Computed values

r2SCAN+U predicts that Tb₂Cu(SO₄)₂(TeO₃)₂ in P1̄ has a highest spin magnetic moment μ_spin in any atom-centred sphere with 4f moments left out of 0.72 μ_B.

r²SCAN gives Ca₂MgPd₄As₃ in P4̄m2 an imaginary part of the dielectric constant due to interband transitions at 0.5 eV of 61, an imaginary part of the dielectric constant due to interband transitions at 0.75 eV of 50, an imaginary part of the dielectric constant due to interband transitions at 1 eV of 21, an imaginary part of the dielectric constant due to interband transitions at 1.25 eV of 16, an imaginary part of the dielectric constant due to interband transitions at 1.5 eV of 15 and an imaginary part of the dielectric constant due to interband transitions at 2 eV of 8.4.

r²SCAN predicts that ZrRh6In5 in Cmmm has an imaginary part of the dielectric constant due to interband transitions at 0.5 eV of 33, an imaginary part of the dielectric constant due to interband transitions at 0.75 eV of 23, an imaginary part of the dielectric constant due to interband transitions at 1 eV of 26, an imaginary part of the dielectric constant due to interband transitions at 1.25 eV of 25, an imaginary part of the dielectric constant due to interband transitions at 1.5 eV of 20 and an imaginary part of the dielectric constant due to interband transitions at 2 eV of 19.

r²SCAN predicts that Y₈RhCu₂ in C2/m has a maximum ρλ over the transport axes of 40.5 ×10⁻¹⁶ Ω m² and a spin polarization P of the electric current of 14 %.

r2SCAN+U gives Ba₂MnNbO₆ in C2/c a mean atoms-in-molecules (AIM) charge on Ba of 1.59 e, a mean atoms-in-molecules (AIM) charge on Mn of 1.84 e, a mean atoms-in-molecules (AIM) charge on Nb of 2.79 e and a mean atoms-in-molecules (AIM) charge on O of -1.30 e.

r²SCAN gives Y₅IrPd₂ in Pbam a V/N of 25 Å3/atom.

r²SCAN predicts that BaNi₂Sn₂ in P4/nmm has an energy width ΔE of the hyperbolic window of 0.00 eV and an average interband dielectric loss factor ε″ over the 800–2500 nm band of 36.

r²SCAN gives trihydrogen hexacyanocobaltate in P3̄1m an ab-plane hole mass of 10 m₀ and a m*h,∥c of 2.9 m₀.

r2SCAN+rVV10 predicts that SeBr₃Cl in Pmn2₁ has an electron effective mass along [100] of 0.63 m₀, an electron mass parallel to the c-axis of 3.0 m₀ and an electron effective mass me* along the b direction of 32 m₀.

r²SCAN predicts that silicon(IV) oxide in Cmcm has an average Bader volume of Si of 2.7 Å^3 and an average Bader volume of O of 18.7 Å^3.

r²SCAN predicts that Ba₃In₂Sn₄ in C2/m has a stiffness coefficient c11 of 48.3 GPa, a stiffness coefficient c12 of 34.8 GPa, a stiffness coefficient c13 of 16.5 GPa, a stiffness coefficient c22 of 74.7 GPa, a stiffness coefficient c23 of 15.4 GPa and a stiffness coefficient c33 of 69.9 GPa.

r²SCAN gives TaPd4Pt in C2/m an E_form of -0.4 eV atom⁻¹.

r²SCAN predicts that ScCo₆Zn₆ in Immm (remark: metallic, and in good metals electrons carry most of the heat) has a bulk modulus divided by modulus of rigidity of 2.35, a longitudinal elastic wave velocity (vl) of 5.22 km s⁻¹, a sound velocity vT (shear mode) of 2.72 km s⁻¹, an average sound velocity of 3.04 km s⁻¹, a Debye temperature θD of 384 K and a minimum lattice thermal conductivity of 1.1 W/(m·K).

r2SCAN+rVV10 shifted to the HSE06 gap predicts that HfSnF₆ in P2/c has a real part of the refractive index for E ∥ b at 589 nm of 1.73, a 589 nm index of refraction with vibration direction approximately normal to (100) of 1.76 and a refractive index at 589 nm at 3° to the c axis of 1.80.

r²SCAN predicts that CaAuGa₂ in Cmcm has a N_3d(EF) of Ca in states/(eV·Ca atom) of 0.26, a N_5d(EF) of Au in states/(eV·Au atom) of 0.070, a N_4s(EF) of Ga in states/(eV·Ga atom) of 0.041 and a N_4p(EF) of Ga in states/(eV·Ga atom) of 0.28.

r²SCAN gives CrFe₂Rh₅ in Pbam an average Bader volume of Cr of 10.0 Å^3, an average Bader volume of Fe of 10.3 Å^3 and an average Bader volume of Rh of 15.4 Å^3.